Simulation summary

* GaCuZnBeSe₄ in I4̄: DFT-LDA (remark: doubtful: it includes the strain energy of another functional's geometry) energy of mixing from Be2CuGaSe4 and Zn2CuGaSe4 in the I-42m structure -3.092 meV/atom